crystal	symmetry	case	functional	remark	result
cubic FeNbF<sub>6</sub>	Fm-3m	FM state	LDA	-	calculated band-gap energy 0.00 eV
orthorhombic Au<sub>2</sub>CoGeS<sub>4</sub>	Pmn2<sub>1</sub>	NSP calculation	r²SCAN	-	mean density of states in a window of roughly ±0.4 eV centred on E<sub>F</sub> 0.612 states/eV per atom; energy difference ΔE relative to the calculation started from ferromagnetic (FM) order 972.1 meV per Co atom
Pb2SnSiP4	I-4	-	r²SCAN	-	formation energy per atom 0.02 eV/atom
rhombohedral AgSn<sub>2</sub>Sb	R-3m	biaxial ε<sub>∥</sub> = -1.5%, (0001) plane	PBEsol	-	volume per atom 25.3 Å3/atom
orthorhombic Ru<sub>2</sub>BC<sub>3</sub>	Fmm2	-	r²SCAN	-	mean density of states in a window of roughly ±0.4 eV centred on E<sub>F</sub> 0.518 states/eV per atom; shear modulus (VRH average) 123.5 GPa; E<sub>VRH</sub> 316.0 GPa; Poisson's ratio ν<sub>H</sub> in the Hill approximation 0.279; longitudinal sound velocity v<sub>l</sub> (polycrystalline) 7.252 km/s; speed of sound (shear waves, polycrystal) 4.012 km/s
monoclinic Rb<sub>2</sub>LaInTe<sub>4</sub>	P2/m	-	r²SCAN	-	hole eff. mass (directional harmonic avg.) 0.429 m₀; shear modulus (VRH average) 13.22 GPa; E<sub>VRH</sub> 34.18 GPa; Poisson's ratio ν<sub>H</sub> in the Hill approximation 0.292; longitudinal sound velocity v<sub>l</sub> (polycrystalline) 3.012 km/s
monoclinic TiPt<sub>3</sub>S<sub>3</sub>Te<sub>4</sub>Se	Cm	biaxial ε<sub>∥</sub> = +2.4%, (100) plane	r2SCAN+D3(BJ)	-	volume per atom 23.2 Å3/atom
tetragonal Ba<sub>2</sub>RuZnN	P4/mmm	-	SevenNet-0 (machine-learned potential)	-	formation energy per atom -0.25 eV/atom
tetragonal BeGa<sub>2</sub>Te<sub>4</sub>	I-4	under biaxial strain of +2% in the (001) plane, other dimensions fixed	LDA	-	calculated E<sub>g</sub> (direct) 1.016 eV
Mg2AgF5	Cmcm	-	r2SCAN+D4	-	calculated band-gap energy 2.78 eV
orthorhombic Rh<sub>2</sub>ZnPdBi<sub>8</sub>	Pmmm	-	PET-OMAD-S (machine-learned potential)	-	volume per atom 25.5 Å3/atom
rhombohedral In<sub>2</sub>ZrCl<sub>6</sub>	R-3	-	rev-vdW-DF2	-	formation energy per atom -1.59 eV/atom
hexagonal ordered Cs<sub>2.5</sub>K<sub>0.5</sub>Bi	P-6m2	-	SevenNet-0 (machine-learned potential)	-	bulk elastic modulus 11 GPa
monoclinic ZrSnMoO<sub>6</sub>	Cm	-	PET-OMat-S (machine-learned potential)	doubtful: it relaxed to a cell whose proportions differ from the given one's by over 8%	volume per atom 12.1 Å3/atom
orthorhombic LiSnNO	Pmmn	constrained to the LiTiNO lattice	HSE06	-	calculated band-gap energy 3.63 eV
rhombohedral Pb<sub>2</sub>Sn<sub>2</sub>MgS<sub>5</sub>	R3m	-	r2SCAN-L	doubtful: it includes the strain energy of another functional's geometry	formation energy per atom -0.73 eV/atom